Simulation summary

[DFT (r2SCAN)] InGaZnO4 (amorphous, quench rate = 3 K/ps), Zn atom (bonded to 5 O at 1.88 to 2.47 Å), no defects, quench #3 (remark: such values missed their lab check; a learned potential made the glass): ⁶⁷Zn NMR quadrupolar coupling parameter C_Q = -26.9 MHz, electric-field-gradient (EFG) asymmetry η = 0.32